BaCaO6RuTi (space group Pmmm) | DFT-LDA (remark: doubtful: the cell and its end members may not have kept one structure) | enthalpy of mixing ΔH_mix from the P4/mmm end members Ba2TiRuO6 and Ca2TiRuO6 4.307 meV/atom